Simulation summary

| formula | system | method | remark | result |
|---|---|---|---|---|
| amorphous Si4O5N2 | reaction Si-N + HCl → Si-Cl + H-N of one molecule with one Si-N bond, at one 1.62 Å bond picked for a low transition state, with the attacked Si bonded to 4 N, and the leaving N to 2 Si at an angle of 142° to the bond | r²SCAN on r²SCAN+rVV10 geometries | the same calculation in r2SCAN+rVV10 missed its lab check on reaction energies; a learned potential made the glass; the attacked bond doesn't fully break | reaction energy (from the free gas and the empty glass, negative if favourable) -0.63 eV |
| the reaction SiCl2OH* → SiCl2* + OH* on Si-terminated Mo5Si3(110) | - | optB88-vdW//rev-vdW-DF2 | not checked against measurements | reaction energy (each species adsorbed separately) 0.04 eV |
| the reaction SiH2I2* → SiH2I* + I* on Si-terminated NbSi2(10-12) precovered with 13.7 Si per nm² | 1.53 nm² cell | optB88-vdW//rev-vdW-DF2 | not checked against measurements; the surface itself rearranges; the layer has a lower arrangement that the search missed | reaction energy (each species adsorbed separately) -1.22 eV |
| surface reaction CCHCHCC_ads → CCHCHC_ads + C_ads at the Al/Ru-terminated (110) surface of RuAl | - | optB88-vdW//rev-vdW-DF2 | not checked against measurements | reaction energy (each species adsorbed separately) -0.09 eV |
| otherwise clean germanium (001)-(2×1) surface | reaction PH* → P* + H* (decomposition of an adsorbed fragment; the group's H moves to a surface Ge atom that is bonded to its site) bridging neighbouring atoms of two dimers in one row (Ge and Ge), slab model with a 2.56 nm² lateral cell | RPBE//r²SCAN+rVV10 | not checked against measurements; the surface rearranged as it relaxed | reaction energy (to the product, at the best site found) -0.11 eV |
| glassy GeS2 | reaction S-S + HCl → S-Cl + H-S of one molecule with one S-S bond, at a representative 2.06 Å bond whose attacked S binds 1 S and 1 Ge and whose leaving S binds 1 S and 1 Ge at 95° to the bond | r²SCAN+rVV10 | this method missed its lab check on reaction energies; a learned potential made the glass | reaction energy (from the free gas and the empty glass, negative if favourable) 0.38 eV |
| CHCHCHC* → CHCHCC* + H* step on a η2-CuAl(001) slab with Al/Cu termination, Miller indices referred to axes b < c < a | - | RPBE//rev-vdW-DF2 | not checked against measurements | reaction energy (each species adsorbed separately) 0.67 eV |
| H2O(ads) → OH(ads) + H(ads) on Rh(211) at a CH2CHCH2 precoverage of 2.8 nm⁻² | slab area 1.07 × 10⁻¹⁴ cm² per cell | RPBE//rev-vdW-DF2 | not checked against measurements | reaction energy (each species adsorbed separately) -0.01 eV |
| reaction Al(hfac)(CH3)2* → Al(CH3)2* + hfac* on Al/Cu-terminated θ-CuAl2(101) | hfac: hexafluoroacetylacetonate | rev-vdW-DF2 | this method puts whole depositions too far uphill; the surface itself rearranges | reaction energy (each species adsorbed separately) 0.69 eV |
| α-cristobalite SiO2(101) with 4.9 single silanols per nm² | reaction Ta-O-H* + GaMe3 → Ta-O-GaMe2* + CH4 (next cycle's ligand exchange; following O-H* + TaCl5 → O-TaCl4* + HCl and then O-TaCl4* + H2O → O-TaCl3(OH)* + HCl and then O-TaCl3(OH)* + H2O → O-TaCl2(OH)2* + HCl and then O-TaCl2(OH)2* + H2O → O-TaCl(OH)3* + HCl and then O-TaCl(OH)3* + H2O → O-Ta(OH)4* + HCl; the grafted Ta is bonded to one O and one OH of the surface), 1.63 nm² cell | RPBE//r²SCAN+rVV10 | not checked against measurements; other bonds change too | reaction energy (from the separated reactants to the separated products) -1.02 eV; reaction energy (from the separated reactants to the adsorbed products, before desorption) -0.91 eV; desorption energy of the gaseous product -0.11 eV |
| amorphous SiBCN (hydrogen content 8 at.%, cell composition Si28B24N54C8H10) | reaction Si-N + HBr → Si-Br + H-N of one molecule with one Si-N bond, 3-bond average, typical sites | rev-vdW-DF2 on r²SCAN+rVV10 geometries | the same calculation in r2SCAN+rVV10 missed its lab check on reaction energies; the glass is a bond-switching model; this glass's gap and easiest reactions may be those of defects; many such bonds gave no path; at some sites the attacked bond doesn't fully break | reaction energy (from the free gas and the empty glass, negative if favourable) 3.35 eV |
| surface reaction cyclo[CH(SiI)CHCHCHCH](ads) → Cp(ads) + SiI(ads) on Si-terminated C49-TiSi2(021) (a < c < b setting) | - | RPBE//rev-vdW-DF2 | not checked against measurements | reaction energy (each species adsorbed separately) -0.13 eV |